First-principles data

Crystal & Space group & System & measured & Functional & Remark & Result \\
\hline
TaSnS2 (tantalum tin sulfide) & P6_3/mmc, No. 194 & - & - & DFT (PBE) & doubtful: the k-mesh, or the interpolation on it, may be too coarse & near-Fermi-level density of states (DOS, window half-width ≈ 0.4 eV) 0.273 states/eV per atom \\
Na3AgIn2 & Fd-3m & neutral Ag vacancy, 24-atom cell & - & DFT (LDA) & - & near-Fermi-level density of states (DOS, window half-width ≈ 0.4 eV) 0.344 states/eV per atom \\
CoNi2Al3 intermetallic & P-3m1, No. 164 & - & - & DFT (r2SCAN) & - & near-Fermi-level density of states (DOS, window half-width ≈ 0.4 eV) 0.584 states/eV per atom \\
TiNbRu4Al2 intermetallic & R-3m, No. 166 & Mo_Nb defect, 1 in 4 & - & DFT (r2SCAN) & doubtful & near-Fermi-level density of states (DOS, window half-width ≈ 0.4 eV) 0.367 states/eV per atom \\
Co3NiSi8 (cobalt nickel silicide) & Pmmm, No. 47 & Cu_Co defect (site 1 of 2), 1 in 6 & - & revTPSS & - & near-Fermi-level density of states (DOS, window half-width ≈ 0.4 eV) 0.190 states/eV per atom \\
TiVCo2Si2 (titanium vanadium cobalt silicide) & Pmn2_1, No. 31 & neutral Ti_V defect, 24-atom cell & - & PW91 & - & near-Fermi-level density of states (DOS, window half-width ≈ 0.4 eV) 0.785 states/eV per atom \\
HfTa2Nb2C5 (hafnium tantalum niobium carbide) & Imm2, No. 44 & - & - & LAK & - & near-Fermi-level density of states (DOS, window half-width ≈ 0.4 eV) 0.286 states/eV per atom \\
CGeSi2 & P6_3mc, No. 186 & - & - & AM05 & - & near-Fermi-level density of states (DOS, window half-width ≈ 0.4 eV) 0.200 states/eV per atom \\
Li15Si4 (lithium silicide) & I-43d, No. 220 & neutral Vac_Si defect, 38-atom cell & - & DFT (PBEsol) & - & near-Fermi-level density of states (DOS, window half-width ≈ 0.4 eV) 0.196 states/eV per atom \\
marcasite-type As2Ni & - & - & - & DFT (PBEsol) & - & near-Fermi-level density of states (DOS, window half-width ≈ 0.4 eV) 0.341 states/eV per atom \\
NiAg intermetallic & R-3m, No. 166 & In_Ag defect, 1 in 16 & - & DFT (PBE) & doubtful & near-Fermi-level density of states (DOS, window half-width ≈ 0.4 eV) 1.017 states/eV per atom; spin polarization P close to the Fermi level -8.22 %; M_tot per cell 0.941 Bohr magnetons \\
Ir3Co5 intermetallic & Fmm2, No. 42 & under -3.6% of biaxial strain in the (100) plane ({11-20} on the underlying hexagonal axes) & - & DFT (PBE) & - & near-Fermi-level density of states (DOS, window half-width ≈ 0.4 eV) 1.145 states/eV per atom; spin polarization P close to the Fermi level -8.05 %; maximum atom-resolved spin moment 1.521 Bohr magnetons \\
Co2CuAg intermetallic & Pmm2, No. 25 & - & - & DFT (LDA) & - & near-Fermi-level density of states (DOS, window half-width ≈ 0.4 eV) 1.127 states/eV per atom; spin polarization P close to the Fermi level -67.97 %; maximum atom-resolved spin moment 1.585 Bohr magnetons; mixing enthalpy with respect to P-6m2 CoAg and P-6m2 CoCu 29.64 meV atom⁻¹ \\
Cu6SeS5 & P3m1 & - & - & DFT (r2SCAN) & - & near-Fermi-level density of states (DOS, window half-width ≈ 0.4 eV) 0.323 states/eV per atom \\
NiAs-type PtSn & - & - & - & DFT (PBEsol) & - & near-Fermi-level density of states (DOS, window half-width ≈ 0.4 eV) 0.378 states/eV per atom \\
Au & Fm-3m, No. 225 & - & plasma energy = 9.06 eV (Drude fit to measured dielectric function) & DFT (LDA) & - & near-Fermi-level density of states (DOS, window half-width ≈ 0.4 eV) 0.309 states/eV per atom; Drude plasma energy ħω_p averaged over directions 9.060 eV; direction-averaged resistivity scaling figure of merit (ρ_0λ) 8.387 10⁻¹⁶ Ω m² \\